crystal & case & method & remark & shift in carbon 1s binding energy from that of carbon bonded to H, 2 C and Mg in gaseous bis(cyclopentadienyl)magnesium [eV] \\
\hline
dried a-SiO2 slab with a free OH coverage of 1.4 nm⁻² and strained Si exposed at the surface & C atom (bonded to H, 2 C and Mg; C-C 1.37 to 1.48 Å, C-Mg 2.34 Å) of intact adsorbed MgCp2, adsorbed at an areal density of 0.69/nm² & PBEsol ΔSCF on r²SCAN+rVV10 geometries & not checked against measurements; one small patch, and a learned potential made the glass; the surface is metastable, as it has a lower form; partly dissociated, with a bond stretched by over 18%; at best metastable, as a reacted form is lower; less sure, as electrons probably drifted into a level that the hole pulls down & 0.76 \\